DFT results

DFT-r2SCAN predicts that the Nb-Mo-Al compound Nb3MoAl4 (#25) (remark: doubtful: it includes the strain energy of another functional's geometry) has an energy per atom referenced to the I4mm atomic arrangement of -2.723 meV per atom.

optPBE-vdW gives HfTiV2Ge2 (Cmmm) (remark: doubtful: it includes the strain energy of another functional's geometry) an energy per atom referenced to the I4mm atomic arrangement of 2.020 meV per atom.

DFT-HSE06 gives the Ti-Nb-W-Cu compound Ti4NbW3Cu4 (#25) (remark: doubtful: it includes the strain energy of another functional's geometry) an energy per atom referenced to the I4mm atomic arrangement of 1.922 meV per atom.

r2SCAN+SOC predicts that Rb2I3BrF2 (Amm2) (Amm2 order with 0% unlike pairs) (remark: doubtful: it includes the strain energy of another functional's geometry) has an energy per atom referenced to the I4mm atomic arrangement of 26.18 meV per atom.

DFT-PBEsol gives the potassium rubidium lithium telluride KRb3Li4Te4 (#38) an energy per atom referenced to the I4mm atomic arrangement of -0.009 meV per atom.

HSE03 predicts that Hf2Zr2Pt3Au (P1) (remark: doubtful: it includes the strain energy of another functional's geometry) has an energy per atom referenced to the I4mm atomic arrangement of -15.34 meV per atom.

DFT-HSE06 gives CsRbMgI4 (Cmmm) an energy per atom referenced to the I4mm atomic arrangement of 0.099 meV per atom.

DFT-HSE06 predicts that the strontium lanthanum vanadium oxide SrLaVO4 (#63) (remark: doubtful: it includes the strain energy of another functional's geometry) has an energy per atom referenced to the I4mm atomic arrangement of 8.470 meV per atom.